| Compound | Space group | System | Functional | Remark | Formation energy E_f [eV] |
|---|---|---|---|---|---|
| As1 Bi1 O5 Sr1 | P-1 | neutral vacancy on the As sublattice, 32-atom cell, from the pure elements | LDA | doubtful: it includes the strain energy of another functional's geometry | 6.81 |
| As2 Ir1 La1 | R-3m | neutral As-on-Ir antisite defect, 32-atom cell, from the pure elements | r²SCAN+SOC | doubtful: it includes the strain energy of another functional's geometry | 2.82 |
| Ba3 O9 Sc2 Ta1 | P-3m1 | neutral vacancy on the Ba sublattice (site 2 of 2), 30-atom cell, from the pure elements | r2SCAN | - | 10.19 |
| Ba2Zn2AsSbF2 | P4mm | neutral Zn vacancy, 32-atom cell, from the pure elements | LDA | doubtful: it includes the strain energy of another functional's geometry | 1.13 |
| Cd4 Hg1 Mg1 S6 | Cm | neutral Hg-on-Cd antisite defect (site 2 of 4), 36-atom cell, from the pure elements | r2SCAN | - | 1.22 |
| Rh2 Ta1 | P63/mmc | neutral vacancy on the Rh sublattice (11-fold site), 36-atom cell, Rh-rich | r2SCAN | - | 1.31 |
| ScPdSn | P-62c | neutral Sc-on-Pd antisite (10-fold site), 36-atom cell, from the pure elements | PET-MAD-S 1.6 (machine-learned potential) | - | 2.78 |
| NbVI6 | P-31m | neutral H interstitial, 24-atom cell, from the pure elements | rVV10 | - | 2.04 |
| ordered InP0.5Sb0.5 | P-1 | neutral vacancy on the P sublattice (5-fold site), 36-atom cell, from the pure elements | HSE06 | doubtful: it includes the strain energy of another functional's geometry | 0.86 |
| Ru3 Sc1 Sn2 | P-3m1 | neutral vacancy on the Sn sublattice (site 2 of 3), 36-atom cell, from the pure elements | PBEsol | - | 3.65 |
| Ta5 W3 | P4/mmm | neutral W-on-Ta antisite defect (site 1 of 3), 32-atom cell, Ta-rich | PET-OMat-S (machine-learned potential) | - | 0.27 |
| ordered Zr1.5Ti1.5Au | Pmm2 | neutral vacancy on the Au sublattice (site 2 of 2), 32-atom cell, from the pure elements | r²SCAN+D3(BJ)+SOC | doubtful: it includes the strain energy of another functional's geometry | 4.66 |
| Ca1 Co1 P2 Rh1 | I-4m2 | neutral Co-on-Rh antisite defect, 25-atom cell, from the pure elements | r2SCAN | - | 0.39 |
| As2 B2 Ga1 Sb1 | Cm | neutral interstitial F, 30-atom cell, from the pure elements | PBEsol | - | -2.32 |
| Cu2 Lu1 O4 | I41/a | neutral vacancy on the O sublattice, 28-atom cell, from the pure elements | MACE-MPA-0 (machine-learned potential) | - | 2.24 |
| Au1 Ga1 Mg2 Sr1 | I4mm | neutral vacancy on the Ga sublattice, 25-atom cell, from the pure elements | SevenNet-0 (machine-learned potential) | - | 0.86 |
| Hf1 Pd1 Rh1 Sn1 | F-43m | neutral vacancy on the Hf sublattice, 32-atom cell, from the pure elements | r2SCAN | - | 2.03 |
| Mg7 Sc1 | I4/mmm | neutral vacancy on the Mg sublattice (next to 12 Mg), 72-atom cell, Mg-rich | PBEsol | - | 1.01 |
| B4 Mn2 Mo1 | Immm | neutral B-on-Mn antisite defect, 35-atom cell, from the pure elements | r2SCAN | - | 3.50 |
| Zn4SnGeO8 | C2/m | neutral Ge-on-Zn antisite (4-fold site), 28-atom cell, from the pure elements | LDA | doubtful: it includes the strain energy of another functional's geometry | 2.08 |
| K2CuPbN6O12 | Fmmm | neutral O vacancy, 44-atom cell, from the pure elements | r2SCAN | doubtful: this method may have relaxed the cell to another structure than the given one | 1.99 |
| Rh3Pt | P63/mmc | neutral Rh-on-Pt antisite, 24-atom cell, Pt-rich | vdW-DF3-opt1 | doubtful: it includes the strain energy of another functional's geometry | -0.05 |
| Au1 Se1 Te1 | P2/c | neutral Au-on-Se antisite defect, 24-atom cell, from the pure elements | PET-OMat-S (machine-learned potential) | - | 0.58 |
| Al3 Pt2 Y1 | P-3m1 | neutral Y-on-Pt antisite defect, 54-atom cell, from the pure elements | PBEsol | - | 3.20 |